Q: What does AM05 give for NiNb (space group P21/m)?
A: The volume is 14 Å³ per atom.